Calculated properties

compound  system  theory  remark  free-surface segregation energy from an interstitial site in bulk Cu (negative if bound) (solute at its most stable site on either fracture surface) [eV]
B at the Σ19 (331)[1-10] symmetric tilt grain boundary in fcc Cu  one solute atom per 1.11 nm²  DFT (r2SCAN)  not checked against measurements  -0.71